Calculated properties

LaPt2Si (R-3m) by GGA-PBEsol => E_f -1.02 eV atom⁻¹
Hf2Ti2GeSi (P4mm) by vdW-DF-cx => E_f -0.75 eV atom⁻¹
Ta4Ni3 (P6/mmm) by HSE06 (remark: doubtful: it includes the strain energy of another functional's geometry) => E_f -0.14 eV atom⁻¹
Y3LiCu2 (P4/mmm) by GGA-PBEsol => E_f -0.11 eV atom⁻¹
ordered Sc2S2Te0.5Se0.5 (C2/m) by r²SCAN => E_f -2.03 eV atom⁻¹
RbAuSeO2 (C2/c) by GGA-PBEsol => E_f -0.66 eV atom⁻¹
Sr4SnS5 (I4/mmm) by WC => E_f -2.00 eV atom⁻¹
Hg5ZnSe2Te4 (P3m1) by PET-OMAD-S (machine-learned potential) => E_f -0.19 eV atom⁻¹
RbH2SeI (Pmma) by r²SCAN => E_f -0.72 eV atom⁻¹
ordered Ca0.5Sr1.5Zn (P4mm) by r²SCAN => E_f -0.14 eV atom⁻¹
LiTiRhPb (F-43m) by rSCAN => E_f -0.48 eV atom⁻¹
IrRhCdIn (F-43m) by OFR2 => E_f -0.14 eV atom⁻¹